DFT results

When Pb at the Ta position in AlB2-type TaB$_{2}$ (P6/mmm, No. 191) (1 in every 8 substituted) is calculated with DFT-LDA (remark: doubtful: it includes the strain energy of another functional's geometry), the substitution energy E$_{sub}$ is 8.79 eV.
When Si at the Al position (site 2 of 4) in ordered In$_{0.2}$Al$_{0.8}$As$_{0.8}$Sb$_{0.2}$ (Imm2, No. 44) (1 in every 12 substituted) is calculated with GGA-PBE (remark: doubtful: it includes the strain energy of another functional's geometry), the substitution energy E$_{sub}$ is 1.62 eV.
When In at the Si position (site 3 of 9) in ordered Ge$_{0.1}$Si$_{0.9}$ (Cm, No. 8) (1 in every 27 substituted) is calculated with TPSS (remark: doubtful: it includes the strain energy of another functional's geometry), the substitution energy E$_{sub}$ is 1.22 eV.
When Cd at the In position (next to 3 As and 1 P) in In$_{3}$P$_{2}$As (P3m1, No. 156) (1 in every 12 substituted) is calculated with GGA-PBE, the substitution energy E$_{sub}$ is 0.78 eV.
When N at the C position (site 1 of 2) in SiC (Cmc2$_{1}$, No. 36) (+2% biaxial strain in the (11$\bar{2}$0) plane, 1/16 doping) is calculated with PBEsol+D3 (remark: doubtful: it includes the strain energy of another functional's geometry), the substitution energy E$_{sub}$ is -0.59 eV.
When Fe at the Cu position (12-fold site) in Cu$_{2}$Sb (P4/nmm, No. 129) (1 in every 16 substituted) is calculated with GGA-PBEsol (remark: doubtful: it includes the strain energy of another functional's geometry), the substitution energy E$_{sub}$ is 0.35 eV.
When N at the S position (site 1 of 3) in ordered InSe$_{0.25}$S$_{0.75}$ (Pm, No. 6) (1 in every 12 substituted) is calculated with GGA-PBEsol, the substitution energy E$_{sub}$ is 2.79 eV.
When In at the Cd position in ordered Cd$_{0.5}$Zn$_{0.5}$Se (R3m, No. 160) (1 in every 7 substituted) is calculated with DFT-LDA (remark: doubtful: it includes the strain energy of another functional's geometry), the substitution energy E$_{sub}$ is 0.84 eV.
When Cd at the In position in α′-Ag$_{3}$In (1 in every 8 substituted) is calculated with optB86b-vdW (remark: doubtful: it includes the strain energy of another functional's geometry), the substitution energy E$_{sub}$ is -0.16 eV.
When In at the Cd position in PbCdTe$_{2}$ (R3m, No. 160) (1 in every 7 substituted) is calculated with PET-OMAD-S+D3(BJ) (machine-learned potential), the substitution energy E$_{sub}$ is -0.11 eV.
When Al substituting for Ga in In3GaN4 (Pm) (1 in 4) is calculated with DFT-LDA, the substitution energy E$_{sub}$ is -1.77 eV.
We ran GGA-PBE on Zn at the In position in ScInSi$_{2}$O$_{7}$ (C2, No. 5) (1 in every 4 substituted) (remark: doubtful: it includes the strain energy of another functional's geometry) and found that its substitution energy E$_{sub}$ is 2.33 eV.
We ran GGA-PBEsol on Al substituting for Zn (site 2 of 2) in MgZnO2 (P3m1) (1 in 8) and found that its substitution energy E$_{sub}$ is -2.43 eV.
When Mn at the Fe position in rhombohedral BiFeO$_{3}$ (R3c, No. 161) (1 in every 6 substituted) is calculated with r²SCAN, the substitution energy E$_{sub}$ is -0.84 eV.
We ran MACE-MPA-0 (machine-learned potential) on Al at the Si position (next to 4 C) in Ge$_{2}$SiC (P3m1, No. 156) (1 in every 8 substituted) and found that its substitution energy E$_{sub}$ is -0.14 eV.
When Sb at the Te position (site 5 of 5) in ordered Cd$_{0.8}$Zn$_{0.2}$Te (Cm, No. 8) (1 in every 15 substituted) is calculated with GGA-PBE (remark: doubtful: it includes the strain energy of another functional's geometry), the substitution energy E$_{sub}$ is 1.57 eV.
When P substituting for S in O3-type NaCrS2 (R-3m) (1 in 14) is calculated with GGA-PBEsol, the substitution energy E$_{sub}$ is 2.01 eV.
When As at the Ge position (site 2 of 6) in ordered Ge$_{0.6}$Si$_{0.4}$ (P1, No. 1) (1 in every 18 substituted) is calculated with GGA-PBE (remark: doubtful: it includes the strain energy of another functional's geometry), the substitution energy E$_{sub}$ is 0.47 eV.
We ran GGA-PBE on In at the Al position (4-fold site) in SrAl$_{4}$ (I4/mmm, No. 139) (1 in every 20 substituted) (remark: doubtful: it includes the strain energy of another functional's geometry) and found that its substitution energy E$_{sub}$ is 0.07 eV.
When Se at the Te position in ordered Cd$_{0.25}$Zn$_{0.75}$S$_{0.75}$Te$_{0.25}$ (P3m1, No. 156) (1 in every 4 substituted) is calculated with SevenNet-l3i5 (machine-learned potential), the substitution energy E$_{sub}$ is -0.72 eV.
We ran vdW-DF-cx on Pb at the In position (site 1 of 3) in In$_{7}$PAs$_{6}$ (R3, No. 146) (1 in every 14 substituted) (remark: doubtful: it includes the strain energy of another functional's geometry) and found that its substitution energy E$_{sub}$ is 1.20 eV.
When Li at the Na position in N-phase NaNbO$_{3}$ (1 in every 8 substituted) is calculated with GGA-PBEsol (remark: doubtful: it includes the strain energy of another functional's geometry), the substitution energy E$_{sub}$ is -0.02 eV.
We ran GGA-PBE on Zr substituting for Hf (4-fold site) in Hf3Ge2 (P4/mbm) (1 in 18) and found that its substitution energy E$_{sub}$ is -0.16 eV.
When Ge at the Bi position in BiTaS$_{4}$ (P$\bar{6}$m2, No. 187) (1 in every 4 substituted) is calculated with PBE+D3(BJ), the substitution energy E$_{sub}$ is -0.59 eV.